Q: What does TM give for MoWRh$_6$ (space group No. 187)?
A: The electronic DOS in a window of about ±0.4 eV centered on the Fermi energy is 0.767 states/eV per atom and the mixing energy relative to WRh$_3$ and MoRh$_3$ in the P63/mmc structure is -0.561 meV/atom.

Task: estimate the DFT (r2SCAN) result for Cu$_2$SnSiAs$_4$ (space group No. 121).
Answer: electronic DOS in a window of about ±0.4 eV centered on the Fermi energy 0.371 states/eV per atom and Γ-point frequency of the computational cell's topmost phonon branch 399.9 1/cm

Q: What does DFT (PBEsol) give for LaYMn$_2$Ru$_2$P$_4$ (space group No. 21)?
A: The electronic DOS in a window of about ±0.4 eV centered on the Fermi energy is 0.626 states/eV per atom, the arithmetic mean of the Voigt and Reuss shear moduli is 95.60 GPa, the Young's modulus (Voigt–Reuss–Hill average) is 235.3 GPa, the Γ-point frequency of the computational cell's topmost phonon branch is 446.0 1/cm, the mixing energy relative to LaMnRuP$_2$ and YMnRuP$_2$ in the I$\bar{4}$m2 structure is 12.66 meV/atom and the Poisson's ratio from the Hill-averaged bulk and shear moduli is 0.231.

Q: What does MS0 give for B2 LuZn (space group No. 221)?
A: The electronic DOS in a window of about ±0.4 eV centered on the Fermi energy is 0.691 states/eV per atom.